Simulation summary

N_O + F near the interface of amorphous SiO2 on amorphous InGaZnO4 (3.0 Å into the amorphous InGaZnO4 from interface 1) was studied in TASK (remark: one site in one model; shallow levels aren't counted; includes a wider rearrangement of the stack; its depth differs with its charge), where its stable charge state at the VBM of amorphous InGaZnO4 equals 4 e and its most stable charge state when E_F lies at the CBM of a-InGaZnO4 equals -2 e.

One impact of a neutral 50 eV Ar atom on hydroxylated monoclinic HfO2(-111), with 2.3 terminal OH and 2.3 bridging OH per nm², after 4.6 exchanges per nm² of OH for F (incident along the normal, aimed at a point 0.1 Å from the highest Hf atom, on a line that passes 1.88 Å from F 0.6 Å above the top and 0.10 Å from Hf 0.4 Å below the top, slab at 0 K) was studied in r2SCAN molecular dynamics (remark: the pseudopotentials make the closest collision's repulsion too high; one trajectory, not a mean), where its highest recoil energy among the slab's fluorine atoms equals 0.66 eV.

Within transition-state theory on r2SCAN+rVV10, the reaction O-H* + TiCl4 → O-TiCl3* + HCl (first ligand exchange) on O-terminated TiN(111) (O in all next-layer N positions) with H on one O in three (0.93 nm² cell) (remark: this method missed its lab check on barriers; a structure isn't fully relaxed) is found to have a log10 of the gas-surface reaction rate in s⁻¹ per free site at a reactant gas pressure of 1 Torr and 400 °C of 4.2, a base-10 logarithm of the rate constant (s⁻¹) at 100 °C, with the adsorbed state as the initial state of 7.3, a base-10 logarithm of the rate constant (s⁻¹) at 200 °C, with the adsorbed state as the initial state of 8.6, a base-10 logarithm of the rate constant (s⁻¹) at 300 °C, with the adsorbed state as the initial state of 9.5 and a base-10 logarithm of the rate constant (s⁻¹) at 400 °C, with the adsorbed state as the initial state of 10.1.

Within r2SCAN+rVV10, a C atom (in C5H5Ru; bonded to H, 2 C and Ru; one of 5 alike) of the adsorbed product of the step O-H* + RuCp2 → O-Ru(C5H5)* + CpH on hydroxylated α-Al2O3(0001), with 15.3 bridging OH per nm² (coverage 0.73 per nm²) (remark: the product may have lower forms) is found to have a carbon–carbon bond length of 1.44 Å.

Within r2SCAN meta-GGA, vacancy-mediated tin diffusion in RuTi (space group Pm-3m) (on Ti's site, paired with a vacancy of Ti) is found to have a Bader charge on Sn at the saddle point of 0.35 e, a local magnetic moment on Sn in the transition state of 0 μB, a relaxation volume at the saddle point of 3.2 Å³, a shortest Sn-Ru interatomic distance at the saddle point of 2.69 Å and a shortest Sn-Ti interatomic distance at the saddle point of 3.04 Å.

the reaction Co(acac)3* → Co(CH3C(O)CHC(CH2)O)(acac)2* + H* on Co/Si-terminated CoSi(100) precovered with 1.9 N(CH3)2 per nm² (1.56 nm² cell, acac: acetylacetonate) was studied in r2SCAN+rVV10//rev-vdW-DF2 (remark: the same calculation in rev-vdW-DF2 missed its lab check on clean surfaces' barriers; the energy of spin polarization is rev-vdW-DF2's; the slab's lower magnetic state isn't used), where its reaction barrier measured from the adsorbed reactant equals 0.70 eV and its change in transition-state energy from the clean surface, with both energies relative to the gas equals 0.98 eV.

Within r2SCAN meta-GGA, an O atom (bonded to 4 Zn; 2.92 Å from the defect) at interstitial H (charge -1; as a hydroxyl; nearest metals Zn at 2.4 Å, Zn at 2.4 Å, Zn at 2.7 Å, Zn at 2.7 Å and Zn at 3.0 Å) in amorphous In-Zn oxide (In:Zn = 1:5) (remark: such values missed their lab check; a learned potential made the glass; it may ionize in a larger cell; metals trap two of the electrons, and in HSE06 such forms are almost never as stable as charge +1; includes a lasting rearrangement of the glass) is found to have an oxygen-17 quadrupolar coupling C_Q of -2.35 MHz and an EFG asymmetry parameter η of 0.33.

A gold-on-silicon substitution in 4H-CSi (4H polytype, charge -2, spin 1/2, on the hexagonal site of Si, about Cs symmetry, nucleus: Si with 4 C at 1.80 to 1.91 Å, 3.07 Å from the atom with the most spin, mean of 2 alike) was studied in r2SCAN on HSE06 geometries, where its net spin within the atom's Voronoi cell equals 0.008 electrons.

Within HISS, a vacancy on the arsenic sublattice adjacent to an oxygen-on-arsenic substitution in AsGa (net spin 0 μB at charge +2 and 1 μB at charge +1, in a metastable form at charge +2) (remark: one charge is never the lowest (negative U); such values missed their lab check) is found to have a Franck–Condon shift d_FC in charge state +2, from the geometry of charge state +1 of 0.58 eV, a dimensionless Huang–Rhys coupling constant S for the defect relaxing in charge state +2 from its charge +1 geometry of 49, an effective vibrational quantum ħΩ at charge +2 along the generalized coordinate Q between charge states +2 and +1 of 12 meV, a Franck–Condon shift d_FC in charge state +1, from the geometry of charge state +2 of 0.38 eV, a dimensionless Huang–Rhys coupling constant S for the defect relaxing in charge state +1 from its charge +2 geometry of 43 and an effective vibrational quantum ħΩ at charge +1 along the generalized coordinate Q between charge states +2 and +1 of 9 meV.

Within HISS, an interface-near V_Ge in pseudomorphically strained Ge on Si(001) (8.0 Å into the Ge from interface 1, at a site bonded to 4 Ge) (remark: one site in one model; the same calculation in HSE06 missed its lab check) is found to have a thermodynamic transition level ε(0/-1) relative to the Ge valence band maximum of 0.22 eV and a thermodynamic transition level ε(-1/-2) relative to the Ge valence band maximum of 0.49 eV.

HfCp(NMe2)3 adsorbed on fluorinated anatase TiO2(101), with 5.2 terminal F and 5.2 bridging F per nm² (coverage 0.86 per nm², intact) was studied in r2SCAN+rVV10 (remark: the gap nearly closes, so it's sensitive to the cell and method), where its shortest adsorbate–surface Hf–F distance equals 2.23 Å, its maximum change in Hf–N bond length upon adsorption equals 0.116 Å and its maximum change in Hf–C bond length upon adsorption equals -0.079 Å.

XeF2 adsorbed on Si(111), with one CH3 on each top Si atom (coverage 0.87 per nm², reacted: split into Xe (unbound), CH3F (with CH3 from the surface, unbound) and F (on Si), 2 Xe-F bonds opened) was studied in HSE06-D3//r2SCAN+rVV10 (remark: not checked against measurements; other products may be lower), where its reactive adsorption energy relative to the gas-phase molecule (negative = exothermic) equals -4.84 eV.